First-principles data

HSE06 hybrid DFT predicts that interstitial O in amorphous InGaZnO4 of low density (5.53 g/cm³) (at a site where it rests at charge 0 as a peroxide ion, with O bonded to Ga at 1.91 Å, Zn at 2.02 Å, and O bonded to Zn at 1.90 Å, In at 2.20 Å) (remark: a learned potential made the glass; not checked against measurements, and a related check on crystals missed; a single hole may be bound too weakly; one site in one model; includes a lasting rearrangement of the glass; a lower form of another sort isn't counted) has a (0/−) CTL below the CBM of 0.81 eV, a (−/2−) CTL below the CBM of 1.63 eV, a (0/−) CTL above the VBM of 1.79 eV and a (−/2−) CTL above the VBM of 0.98 eV.